Q: What does r²SCAN give for the (103) surface of FeRh2Zn (P4/mmm, No. 123)?
A: The surface formation energy is 2.2 J/m^2.

Q: What does HSE06 give for Li3LaAs2 (R-3m, No. 166)?
A: The calculated energy band gap is 0.9 eV.

Q: What does r2SCAN+U+rVV10 give for ThTaMoO6 (Pna21, No. 33) (gap: HSE06, wavelength: 589, thickness: 500)?
A: The calculated Kane energy at the minimum direct band gap is 0.10 eV.

Task: estimate the HSEsol result for Ca6La5InGa18O6S36 (P1, No. 1).
Answer: atomic volume 21 Å³ per atom

Q: What does r²SCAN give for WOs3Ir3 (P63/m)?
A: The atomic volume is 14 Å³ per atom.

Q: What does r²SCAN give for V2Sb (I4/mmm, No. 139) (no spin)?
A: The E_f is -0.2 eV/atom.

Task: estimate the HSE06 result for Na5InTe3 (P21/c, No. 14).
Answer: calculated min. direct gap 2.40 eV and calculated band-gap energy (incl. SOC) 2.28 eV

Q: What does r²SCAN give for BaLa12Sn2MoO24 (P-1)?
A: The D_calc is 5.99 g/cm³, the energy above the convex hull of competing phases is 120 meV per atom and the E_coh is 6.45 eV/atom.